DFT results

* substitutional Ag on one Sc site 2.6 Å below the Sc-terminated ScSi(010) surface, setting with b > a > c: rev-vdW-DF2 Ag z-coordinate relative to the top atoms of the clean slab (positive towards vacuum) -2.95 Å, distance of Ag from the ideal lattice position 0.32 Å, nearest Ag–Si separation 2.54 Å, Bader net atomic charge Q(Ag) -0.28 e, largest shift in a host atom's position 0.10 Å